Simulation summary

Al7BN8 [Cm], point defect As_i, alloy with ordered site occupancies
functional: r2SCAN with HSE06 band edges
remark: a lower state may be missing; the host's gap may be too narrow
(-1/-2) defect level above the top of the valence band: 4.38 eV
(-1/-2) defect level below the bottom of the conduction band: 0.71 eV

GaPt5P [P4/mmm], crystal structure from r2SCAN
functional: r2SCAN meta-GGA
remark: the lattice has imaginary phonons at 295 K in one or more functionals
mean Fermi velocity vF: 6.77 ×10⁵ m/s

N(CH3)2 transfer from adsorbed Al(N(CH3)2)Cl to the Al/Sc-terminated Al3Sc(111) surface leaving adsorbed AlCl
functional: rev-vdW-DF2
r(Al···N) of the scissile bond in the transition structure: 3.17 Å
absolute value of the transition-state imaginary frequency, frozen slab: 22 cm⁻¹
q_ads(TS), net Bader charge: -0.71 e
ΔE_ZPE‡ for the forward reaction: -0.05 eV

Si-O bond-breaking step in PSG wet etching by aqueous OH⁻ (cluster model SiF3-OPO(OH)2), 3 added explicit waters, c(etchant) = 1 mol/L, along the associative path
functional: r2SCAN-D4/SMD//B3LYP-D4
remark: this method missed its lab check; the change with temperature is unreliable
log10 k (Eyring, per bond, k in s⁻¹, 80 °C, 1 M etchant): 9.3

Mo(110), with half a layer of O in threefold hollows (2×1), surface Mo atom (bonded to O and 10 Mo, and to C and In of the adsorbate; 1.1 Å below the adsorbate-free surface's top heavy atom) beside reacted InMe3 (split into CH3In (on Mo) and 2 × CH3 (on Mo)), coverage 0.89 per nm²
functional: r2SCAN+rVV10
remark: other products may be lower
bonded Mo–O distance: 2.10 Å
smallest bonded Mo–Mo distance: 2.62 Å
upper end of the Mo–Mo bond-length range: 3.23 Å
substrate–adsorbate bond distance d(Mo–C): 2.35 Å
substrate–adsorbate bond distance d(Mo–In): 3.06 Å

reaction Cu(hfac)2* → Cu(hfac)* + hfac* on Al-terminated θ-CuAl2(001) precovered with 3.8 CH3 per nm², 1.83 nm² cell, hfac: hexafluoroacetylacetonate
functional: harmonic transition-state theory on r2SCAN+rVV10//rev-vdW-DF2
remark: the same calculation in rev-vdW-DF2 missed its lab check on clean surfaces' barriers; the saddle has no imaginary mode on a rigid slab; the surface itself rearranges; the search may have missed a lower arrangement of the layer; may be too fast, as any rise to the separated fragments isn't counted
log10 of the reactive sticking probability at 300 °C, assuming no blocking by the layer: 0.0

B-substituted Si (Fd-3m, dopant site fraction 3.12%, dopant density 1.5×10²¹ cm⁻³), neutral dopants in a periodic supercell, undoped r2SCAN lattice parameters, without SOC
functional: LAK on r2SCAN geometries
remark: not checked against measurements
hole Fermi energy measured down from the top of the valence band: 0.391 eV
height of the conduction-band minimum (CBM) above the Fermi energy: 1.513 eV

bare Co(0001), surface Co atom (bonded to H and 9 Co; level with the adsorbate-free surface's top heavy atom; one of 2 alike) beside reacted H2 (split into 2 × H (on Co)), coverage 1.19 per nm²
functional: r2SCAN+rVV10
remark: other products may be lower
bonded Co–H distance: 1.63 Å
smallest bonded Co–Co distance: 2.38 Å
upper end of the Co–Co bond-length range: 2.52 Å